Computed values

| crystal | space group | case | theory | remark | result | expt. |
|---|---|---|---|---|---|---|
| Ni11Fe4Mn | Cm | biaxially strained by -1.2% in the (010) plane | GGA-PBE | - | density of states within about 0.4 eV of the Fermi level 1.004 states/eV per atom; spin polarisation near the Fermi level -44.91 %; largest spin moment on one atom 3.003 μB; energy relative to the unstrained cell 2.317 meV/atom; mean in-plane stress, positive in tension -2.876 GPa | - |
| VBe12 | I4/mmm | biaxially strained by -1% in the (001) plane | PET-OMat-S (machine-learned potential) | - | energy relative to the unstrained cell 1.701 meV/atom; mean in-plane stress, positive in tension -3.325 GPa | - |
| Ge2BiGaTe5 | P3m1 | +1% [1-100] uniaxial strain | r2SCAN+rVV10 | - | uniaxial stress, positive in tension -0.203 GPa | - |
| B2 TiNi | Pm-3m | - | rSCAN | - | density of states within about 0.2 eV of the Fermi level 1.232 states/eV per atom; mean Fermi velocity 3.692 10⁵ m/s | - |
| LaSiGeTaO8 | I-4m2 | biaxially strained by +1.5% in the (100) plane | AM05 | doubtful | mean electron effective mass 2.10 m_e | - |
| LaPd2Ge2 | I4/mmm | on the lattice of LaNi2Ge2 | r²SCAN | - | density of states within about 0.2 eV of the Fermi level 0.485 states/eV per atom | - |
| SnMgAs2 | R3m | -1.5% [11-20] uniaxial strain | GGA-PBEsol | doubtful: the k-mesh, or the interpolation on it, may be too coarse | density of states within about 0.2 eV of the Fermi level 0.077 states/eV per atom | - |
| SnGeSe2 | Pmc21 | - | HSE06@PBE | - | calculated band gap 1.08 eV | - |
| 2H-CuScO2 | P6_3/mmc | biaxially strained by -0.8% in the (0001) plane | HSE | doubtful: the step to a band edge, which was taken from another method's bands, may not hold here | calculated band gap 3.79 eV | unstrained CuScO2 (phase not stated): optical gap 3.3 eV |
| Cr2HgS4 | Fd-3m | +1.5% [001] uniaxial strain | GGA-PBEsol | - | net magnetic moment 0.85 μB/atom | unstrained Cr2HgS4 (spinel, Fd-3m): saturation moment per atom 0.78 μB (in a saturating field, metamagnetic, spiral order in zero field) |
| AuCuSn2 | P-31m | -1.2% uniaxial strain along [1-100] | GGA-PBEsol | - | density of states within about 0.4 eV of the Fermi level 0.341 states/eV per atom; energy relative to the unstrained cell 0.642 meV/atom; uniaxial stress, positive in tension -0.718 GPa | - |
| SnZrPb2O6 | Pmm2 | - | MS2 | - | calculated band gap 2.79 eV | - |